First-principles data

1. HZO [Pc], tantalum substitutional on hafnium next to an aluminum substitutional on zirconium, long-range-ordered alloy: HSE06 (remark: some electrons of Al_Zr–Ta_Hf(-3) may be the host's own) binding energy of the complex ((Al_Zr-Ta_Hf)⁻³ from Al_Zr⁻¹ + Ta_Hf⁻², positive = bound) -0.01 eV
2. cubic calcium fluoride, sodium substitutional on calcium next to a lanthanum substitutional on calcium: r2SCAN binding energy of the complex ((La_Ca-Na_Ca)⁺¹ from La_Ca⁺¹ + Na_Ca⁰, positive = bound) 0.16 eV, binding energy of the complex ((La_Ca-Na_Ca)⁰ from La_Ca⁺¹ + Na_Ca⁻¹, positive = bound) 0.60 eV, binding energy of the complex ((La_Ca-Na_Ca)⁻¹ from La_Ca⁰ + Na_Ca⁻¹, positive = bound) 0.11 eV
3. wurtzite gallium(III) nitride, fluorine interstitial next to the fluorine interstitial: r2SCAN (remark: the host may rearrange around F_i–F_i(+2); a lower state of F_i–F_i(+2) may be missing; F_i can rearrange into a lower defect) binding energy of the complex ((Fᵢ-Fᵢ)⁺² from Fᵢ⁺¹ + Fᵢ⁺¹, positive = bound) 3.30 eV
4. hafnon (hafnium orthosilicate), boron substitutional on silicon next to an aluminum substitutional on silicon: r2SCAN (remark: Al_Si–B_Si can rearrange into a lower defect) binding energy of the complex ((Al_Si-B_Si)⁰ from Al_Si⁻¹ + B_Si⁺¹, positive = bound) 0.30 eV, binding energy of the complex ((Al_Si-B_Si)⁻¹ from Al_Si⁻¹ + B_Si⁰, positive = bound) 0.01 eV, binding energy of the complex ((Al_Si-B_Si)⁻² from Al_Si⁻¹ + B_Si⁻¹, positive = bound) -0.26 eV
5. germanium-I, fluorine interstitial next to nitrogen on a lattice site: HSE06 binding energy of the complex (Fermi level at the valence band maximum, positive = bound) 1.06 eV, binding energy of the complex (Fermi level in the middle of the gap, positive = bound) 1.23 eV, binding energy of the complex (Fermi level at the conduction band minimum, positive = bound) 0.49 eV, binding energy of the complex (neutral pair from neutral constituents, positive = bound) 1.61 eV
6. hexagonal lanthanum(III) oxide, zirconium substitutional on lanthanum next to an aluminum substitutional on lanthanum: PBE0 binding energy of the complex ((Al_La-Zr_La)⁺¹ from Al_La⁰ + Zr_La⁺¹, positive = bound) 0.32 eV, binding energy of the complex ((Al_La-Zr_La)⁻¹ from Al_La⁰ + Zr_La⁻¹, positive = bound) 0.56 eV
7. alpha-quartz silicon dioxide [P3₂21], gallium substitutional on silicon next to a carbon substitutional on oxygen: r2SCAN (remark: C_O–Ga_Si can rearrange into a lower defect) binding energy of the complex ((C_O-Ga_Si)⁰ from C_O⁺¹ + Ga_Si⁻¹, positive = bound) 2.64 eV, binding energy of the complex ((C_O-Ga_Si)⁻¹ from C_O⁰ + Ga_Si⁻¹, positive = bound) 0.14 eV, binding energy of the complex ((C_O-Ga_Si)⁻² from C_O⁻¹ + Ga_Si⁻¹, positive = bound) -0.71 eV
8. 4H-silicon carbide, arsenic substitutional on silicon next to an arsenic substitutional on silicon: HSE06 (remark: a level of As_Si–As_Si(0) may be missing) binding energy of the complex ((As_Si-As_Si)⁰ from As_Si⁺¹ + As_Si⁺¹ + 2 e⁻, positive = bound) -0.19 eV